1. Mo0.5Nb0.5Se2 (R3m), random alloy: r2SCAN+rVV10 mixing energy per atom (ΔE$_{mix}$) 9.6 meV atom⁻¹, alloy interaction parameter 0.116 eV per shared site, total spin moment per atom 0.01 μB per atom, theoretical density 6.56 g cm⁻³, departure of the cell volume from Vegard's law (positive if larger) -1.3 %